PbCO3 in R-3c | HSE06 | computed E_g (direct): 5.00 eV | D_calc: 5.90 g/cm3 | energy relative to the most stable decomposition products: 15 meV/atom [experiment: PbCO3 (Pnma): band gap 4.4 eV; PbCO3 (cerussite, Pnma): density 6.5 g/cm³]
WO8P2 in C2/m | HSE06 | computed E_g (direct): 3.62 eV
Ag5PS4Cl2 in Amm2 | HSE06 | computed E_g (direct): 2.91 eV
HfO2 in Pbcn | r2SCAN | computed E_g (direct): 5.33 eV [experiment: HfO2 (phase not stated): smallest direct gap 5.9 eV]